When a surface Ru atom (bonded to 9 Ru, and to O and C of the adsorbate; level with the adsorbate-free surface's top heavy atom) beside reacted CoCp(CO)2 (split into C6H5CoO (on Ru) and CO (on Ru)) on clean Ru(0001) (coverage 0.99 per nm²) is calculated with r²SCAN on r²SCAN+rVV10 geometries (remark: other products may be lower), the Q_Bader of Ru (ground state) is 0.18 e and the atoms-in-molecules (AIM) charge on Ru with the core vacancy present and its charge counted is -0.12 e. When a surface Ru atom (bonded to 6 Al and 4 Ru, and to F of the adsorbate; level with the adsorbate-free surface's top heavy atom; one of 2 alike) beside reacted MoF6 (split into F5Mo (on Al and Ru) and F (on Al and Ru)) on clean (110)-oriented RuAl surface (coverage 1.00 per nm²) is calculated with r²SCAN on r²SCAN+rVV10 geometries (remark: other products may be lower), the Q_Bader of Ru (ground state) is -1.57 e and the atoms-in-molecules (AIM) charge on Ru with the core vacancy present and its charge counted is -1.44 e.